DFT results

rhombohedral ordered Mg0.8Hg0.2O [R-3m] was studied in HSE06, where its calculated minimum direct band gap equals 3.18 eV.